We ran HSE03 on CrMoN2 (P4/mmm) (at 6 GPa) (remark: doubtful) and found that its computed energy gap is 0.00 eV.
When Pb3ZnSSe3 (Cm) (on the lattice of Pb3CdSSe3) is calculated with DFT (r2SCAN), the computed energy gap is 0.91 eV.